Be$_2$Mn [P6$_3$/mmc, #194], +1.6% biaxial strain in the (0001) plane / DFT (PBE) / density of states within about 0.4 eV of the Fermi level: 0.690 states/eV per atom / energy relative to the unstrained cell: 5.675 meV/atom / mean in-plane stress, positive in tension: 6.738 GPa
Fe$_6$SnPb$_2$Si$_3$ [P3m1, #156] / r²SCAN+rVV10 / density of states within about 0.4 eV of the Fermi level: 0.566 states/eV per atom / spin polarisation near the Fermi level: -19.50 % / largest spin moment on one atom: 2.146 μB
HfZrNi2Al2 [Amm2], +2% biaxial strain in the (001) plane, other dimensions held / DFT (PBEsol) / density of states within about 0.4 eV of the Fermi level: 0.541 states/eV per atom / energy relative to the unstrained cell: 12.54 meV/atom / mean in-plane stress, positive in tension: 6.266 GPa
TaMoSe$_4$ [P$\bar{3}$m1, #164] / DFT (LDA) / density of states within about 0.4 eV of the Fermi level: 0.357 states/eV per atom
Sn$_2$CGe [P3m1, #156] / rev-vdW-DF2 / density of states within about 0.4 eV of the Fermi level: 0.297 states/eV per atom
W3ZrSSe7 [P3m1] / PBE+D3(BJ) / density of states within about 0.4 eV of the Fermi level: 0.198 states/eV per atom
Hf$_8$CN$_3$ [C222, #21], at 4 GPa / PW91 / density of states within about 0.4 eV of the Fermi level: 0.407 states/eV per atom
ZrTi$_2$N$_3$ [C2/m, #12], C2/m order / DFT (r2SCAN) / density of states within about 0.4 eV of the Fermi level: 0.412 states/eV per atom / energy relative to the Immm order: -5.316 meV/atom
HfTi$_5$Si$_6$ [Pmmm, #47], at 5 GPa / rSCAN / density of states within about 0.4 eV of the Fermi level: 0.517 states/eV per atom
Co$_6$GeSi$_5$ [Pmm2, #25], -1.5% uniaxial strain along [001] / DFT (PBEsol) / density of states within about 0.4 eV of the Fermi level: 0.696 states/eV per atom / spin polarisation near the Fermi level: -5.85 % / largest spin moment on one atom: 0.423 μB / energy relative to the unstrained cell: 2.672 meV/atom / uniaxial stress, positive in tension: -5.208 GPa
YInSnMoS$_8$ [I$\bar{4}$m2, #119] / vdW-DF2 (remark: doubtful) / density of states within about 0.4 eV of the Fermi level: 0.343 states/eV per atom
HfTi$_6$C$_7$ [R$\bar{3}$m, #166] / LAK / density of states within about 0.4 eV of the Fermi level: 0.129 states/eV per atom
BaSrPt$_{10}$ [P6/mmm, #191], +2% biaxial strain in the (0001) plane, other dimensions held / DFT (PBEsol) / density of states within about 0.4 eV of the Fermi level: 0.803 states/eV per atom
Mn$_2$CoNi [Pmmm, #47], at 4 GPa / DFT (r2SCAN) / density of states within about 0.4 eV of the Fermi level: 0.822 states/eV per atom / spin polarisation near the Fermi level: -43.62 % / largest spin moment on one atom: 3.381 μB
Ta$_4$MoS$_8$ [P$\bar{3}$m1, #164] / PBE+D3(BJ) / density of states within about 0.4 eV of the Fermi level: 0.486 states/eV per atom
NbWMo$_2$S$_8$ [Cm, #8], +1.2% uniaxial strain along [010] / PBE+D3(BJ) (remark: doubtful: the average over energy may be far from the value at the Fermi level itself, and can even change the other way) / density of states within about 0.4 eV of the Fermi level: 0.236 states/eV per atom
HfTaTi2O8 [Cmmm] / DFT (PBEsol) (remark: doubtful) / density of states within about 0.4 eV of the Fermi level: 0.345 states/eV per atom / spin polarisation near the Fermi level: 52.99 %
TaWMo$_2$S$_8$ [Pmm2, #25] / GFN1-xTB (tight binding) / density of states within about 0.4 eV of the Fermi level: 0.268 states/eV per atom / shear modulus (Hill average): 27.72 GPa / Young's modulus (Hill average): 71.73 GPa
GaAlNAs [P3m1, #156] / DFT (PBE) / density of states within about 0.4 eV of the Fermi level: 0.108 states/eV per atom
TaW$_2$N$_3$ [P$\bar{6}$m2, #187], -1% uniaxial strain along [0001] / DFT (PBEsol) / density of states within about 0.4 eV of the Fermi level: 0.380 states/eV per atom / energy relative to the unstrained cell: 2.161 meV/atom / uniaxial stress, positive in tension: -6.497 GPa
TaNb$_3$Se$_8$ [P2/m, #10], +1.5% uniaxial strain along [100] / DFT (PBE) / density of states within about 0.4 eV of the Fermi level: 0.638 states/eV per atom
Cs$_2$Ag$_8$Te$_3$Se$_3$ [Pmm2, #25] / optB86b-vdW / density of states within about 0.4 eV of the Fermi level: 0.372 states/eV per atom
Ti$_3$Mo$_3$Co$_7$ [R3m, #160], +0.75% biaxial strain in the (11-20) plane / DFT (PBEsol) / density of states within about 0.4 eV of the Fermi level: 1.374 states/eV per atom / energy relative to the unstrained cell: 1.972 meV/atom / mean in-plane stress, positive in tension: 3.321 GPa
HfZrNb$_2$O$_8$ [C222, #21] / DFT (PBE) (remark: doubtful) / density of states within about 0.4 eV of the Fermi level: 0.509 states/eV per atom